DFT results

gaseous CuCl2 (name: copper dichloride) was studied in ωB97X-D3(BJ), where its zero point energy (ZPE) equals 0.064 eV.
The reaction Y* + 3 F* + SiCl4(g) → Y vacancy + YF2Cl(g) + SiFCl3(g) at a top Y atom (originally bonded to 3 O and 3 F) on fluorinated bixbyite Y2O3(111), with 3.1 F per nm² (1.94 nm² cell) was studied in ωB97M-V//r2SCAN+rVV10 (remark: r2SCAN+rVV10 missed its lab check on which materials etch), where its overall energy of reaction per atom etched equals 8.48 eV.
Within PBEsol on r2SCAN+rVV10 geometries, TiO2 in the rutile structure with Ge occupying 1 of the Ti sites in 8 formula units (P1 phase, epitaxially strained in the (101) plane to match SnO2, axes of the ideal rutile parent cell) (remark: not checked against measurements) is found to have an average a-axis dynamical effective charge of oxygen of -2.54 e, an avg. O Born effective charge (BEC, bb component) of -2.56 e and a mean O Born charge Z* parallel to the c axis of -3.41 e.
Al on Zn's site in zinc-blende ZnSe (F-43m) (charge +1, Td symmetry, local vibrational mode: the only one, 3-fold degenerate) was studied in r²SCAN, where its harmonic frequency equals 352 cm-1 and its harmonic mode frequency ω (64-site supercell, Brillouin zone sampled at one point) equals 352 cm-1.
Within r²SCAN, polar orthorhombic (Pca21) Hf0.75Zr0.25O2 with La on 12.5% of the cation sites and compensating vacancies on 3.12% of the O sites (stress-free, one quasi-random Hf21Zr7La4O62 cell, single domain, axis 1 the long one and 3 along the polarization as counted from fluorite) (remark: not checked against measurements) is found to have a C11 of 284 GPa, a C22 of 350 GPa, a C33 of 328 GPa, a C23 of 139 GPa, a C13 of 145 GPa and a C12 of 117 GPa.
the gas-phase ion-pair formation e⁻ + SiMeBr → SiMe⁺ + Br⁻ + e⁻ was studied in PBE0-D3(BJ)//ωB97X-D3(BJ) (remark: not checked against measurements), where its 0 K thermochemical limit for the reaction equals 7.67 eV.
Within a collision-limit estimate on r2SCAN-D4//PBE0-D3(BJ) with Lindemann falloff, the gas-phase reaction vtms → Si(CH3)3 + CH2CH (vtms: vinyltrimethylsilane, SiC5H12) (remark: not checked against measurements) is found to have an upper bound on the rate constant as log10(k/s⁻¹), 300 °C, 100 Pa N2 of -16.0.
Within r2SCAN+rVV10, GaN (wurtzite), In content 16.7% of cation sites ((0001) film, -3% epitaxial strain, one Ga40In8N48 SQS supercell, single-domain state) (remark: this method missed its lab check) is found to have a clamped-film piezoelectric coefficient d33,f along the film normal of 1.30 pm/V.